First-principles data

We ran DFT (r2SCAN) on Bi24O33(PO4)2 (P222) and found that its d<sub>h</sub> is 0.0 pC/N, its largest shear piezoelectric strain constant is 41.0 pC/N and its largest squared coupling factor of the thickness-shear mode is 2.6 %. We ran r2SCAN+rVV10 on Cs<sub>2</sub>Ag<sub>2</sub>HfS<sub>4</sub> (No. 132) and found that its magnetization M is 0.0 μB/atom. When Sn<sub>2</sub>Sb<sub>2</sub>Te<sub>4</sub>S (No. 164) is calculated with hybrid DFT (HSE06), the calculated minimum direct energy gap is 0.34 eV. When Zr<sub>3</sub>Te<sub>4</sub>S<sub>2</sub> (No. 156) is calculated with DFT (r2SCAN), the formation energy from the elements is -1.3 eV/atom. We ran r2SCAN+rVV10 on GaAl<sub>4</sub>Sb<sub>5</sub> (No. 82) and found that its crystallographic density D<sub>x</sub> is 4.50 g cm⁻³, its decomposition energy (negative if stable) is 2 meV per atom and its atomisation energy per atom is 3.43 eV/atom. When Cd<sub>4</sub>TeSe<sub>3</sub> (No. 215) is calculated with DFT (r2SCAN), the electronic contribution to the dielectric constant from r2SCAN is 6.86. When antiperovskite Ca3SnO (Pm-3m) is calculated with HSE06 with spin-orbit coupling, the energy gap E<sub>g</sub> from HSE06 with spin-orbit interaction is 0.24 eV and the E<sub>inv</sub> (HSE06, negative for inverted bands) is 0.24 eV. When Cu<sub>2</sub>InBSe<sub>4</sub> (No. 121) is calculated with r2SCANh, the average volume per atom is 20 Å^3/atom.